| formula | system | method | remark | valence band offset (GaSe-type AlTe's edge minus the polar layer's) [eV] | valence band edge of GaSe-type AlTe relative to the vacuum below the polar layer [eV] | conduction band offset (GaSe-type AlTe's edge minus the polar layer's) [eV] | conduction band edge of GaSe-type AlTe relative to the vacuum below the polar layer [eV] |
|---|---|---|---|---|---|---|---|
| 1L AlTe (GaSe type) on polar 1L In2S3 (α-In2Se3 type) | supercell of 1×1 on 1×1, strained polar layer, polarization toward the GaSe-type AlTe that contacts its fourfold-coordinated face | rev-vdW-DF2 with spin-orbit coupling | not checked against measurements | 0.199 | -6.969 | 0.970 | -5.253 |